At the r²SCAN level, parkerite-type Ni3Bi2Se2 shows an interband ε2 averaged over 800–2500 nm of 31.
According to r²SCAN, Chevrel-phase AgMo6Se8 has an interband ε2 averaged over 800–2500 nm of 8.5.
At the r²SCAN level, NiPdGe2 (space group Pmn2_1) shows an interband ε2 averaged over 800–2500 nm of 27.
At the r²SCAN level, La5Ru2Bi (space group I4/mcm) shows an interband ε2 averaged over 800–2500 nm of 30.
According to r²SCAN, CaNi2Sb (space group R-3m) has an interband ε2 averaged over 800–2500 nm of 16.
According to r²SCAN, ZrNbSi (space group Pnma) has an interband ε2 averaged over 800–2500 nm of 39.
According to r²SCAN, LaNiSi2 (space group Cmcm) has an interband ε2 averaged over 800–2500 nm of 22.
At the r²SCAN level, MgPd3Au3 (space group P6_3/m) shows an interband ε2 averaged over 800–2500 nm of 40.
At the r²SCAN level, Y8P4Se3 (space group C2/m) shows an interband ε2 averaged over 800–2500 nm of 16.
According to r²SCAN, SrPd4Sn6 (space group I-42m) has an interband ε2 averaged over 800–2500 nm of 45.
According to r²SCAN, Pd2PtGa (space group P4/mmm) has an interband ε2 averaged over 800–2500 nm of 28.
At the r²SCAN level, Sc2GeAs (space group R-3m) shows an interband ε2 averaged over 800–2500 nm of 20.
At the r²SCAN level, Ti3PdZn2 (space group P4mm) shows an interband ε2 averaged over 800–2500 nm of 33.
According to r²SCAN, Ti5AlSb2 (space group I4/mcm) has an interband ε2 averaged over 800–2500 nm of 37.
According to r²SCAN, La2Ir4ZnGa3 (space group P-4m2) has an interband ε2 averaged over 800–2500 nm of 29.
According to r²SCAN, Ti3BTe (space group P2_1/m) has an interband ε2 averaged over 800–2500 nm of 33.
According to r²SCAN, Ca5Ag4Au (space group P4/mmm) has an interband ε2 averaged over 800–2500 nm of 4.1.
At the r²SCAN level, Pd2Au2Zn5 (space group P-1) shows an interband ε2 averaged over 800–2500 nm of 36.
At the r²SCAN level, Sc3CuSi3 (space group C2/m) shows an interband ε2 averaged over 800–2500 nm of 32.
According to r²SCAN, Nb3WB4 (space group Pm) has an interband ε2 averaged over 800–2500 nm of 34.
According to r²SCAN, Fe2MoSi (space group P4/mmm) has an interband ε2 averaged over 800–2500 nm of 40.
According to r²SCAN, Sr2Pd6ZnAs (space group C2/m) has an interband ε2 averaged over 800–2500 nm of 26.
According to r²SCAN, Y2MgAu3 (space group P-3m1) has an interband ε2 averaged over 800–2500 nm of 37.
At the r²SCAN level, PdAu6Sn (space group Amm2) shows an interband ε2 averaged over 800–2500 nm of 45.